| Formula | Space group | System | Method | ΔE_sub [eV] |
|---|---|---|---|---|
| Sr2Pd3ZnSi4 (strontium palladium zinc silicide) | No. 21 | Cu atom occupying a Pd lattice site (Cu_Pd) (4-fold site), 1 in 9 | GGA-PBEsol | 1.0 |
| As4BeMgSi2 | No. 82 | Sn atom occupying a Si lattice site (Sn_Si) (site 2 of 2), 1 in 16 | PET-OMAD-S (machine-learned potential) | 0.0 |